AlScYN$_3$ (P3m1), -2% uniaxial strain along [0001] / LAK / electron effective mass m*: 0.33 m_0